Within r2SCAN+rVV10, NaMn(SCN)3·3H2O (P-3) is found to have an electron density-of-states effective mass of 6.9 m₀, a N_c at 300 K of 4.5e+20 cm⁻³, an energy of the next same-spin conduction band above the lowest conduction band of 0.03 eV, a m_h* of 24 m₀, a m*_DOS,h of 18 m₀ and a N_V (300 K) of 1.9e+21 cm⁻³.

ScPd2In4 (P4/mmm) was studied in r2SCAN meta-GGA, where its elastic shear modulus equals 40.5 GPa, its elastic modulus (E) equals 106 GPa, its lateral contraction ratio ν equals 0.31, its theoretical density equals 8.33 g cm⁻³, its bulk modulus B equals 94.0 GPa and its universal anisotropic index equals 1.3.